Simulation summary

mBEEF predicts that ZrSnO₄ in I4₁/a (remark: doubtful: the cell and its end members may not have kept one structure) has a ΔE_mix vs. P42/nmc ZrO₂ and P42/nmc SnO₂ of -8.884 meV per atom.